Simulation summary

Formula	Symmetry	Functional	Remark	Energy of mixing from SiGe and SiC in the F-43m structure [meV/atom]
tetragonal Si2GeC	P-4m2	r2SCAN	doubtful: the cell and its end members may not have kept one structure	455.1
cubic Si4GeC3	P-43m	SCAN	-	419.4